Simulation summary

## NbSi2C3 [I-4m2], -1% uniaxial strain along [001]
PET-OMat-S (machine-learned potential) results
energy relative to the unstrained cell: 0.815 meV/atom
uniaxial stress, positive in tension: -2.247 GPa

## rhombohedral InAlO₃ [No. 155], (101̄0) plane strained biaxially by -3.6%, remaining dimensions unchanged
MACE-MPA-0+D3(BJ) (machine-learned potential) results
energy relative to the unstrained cell: 40.89 meV/atom
mean in-plane stress, positive in tension: -18.62 GPa

## rhombohedral ordered InP₀.₈As₀.₂ [No. 160], -1.5% biaxial strain parallel to (0001)
DFT (PBE) results
energy relative to the unstrained cell: 4.870 meV/atom
mean in-plane stress, positive in tension: -1.950 GPa

## chalcopyrite-type NaPN₂, -1.6% biaxial strain parallel to (001)
DFT (PBEsol) results
energy relative to the unstrained cell: 3.782 meV/atom
mean in-plane stress, positive in tension: -3.420 GPa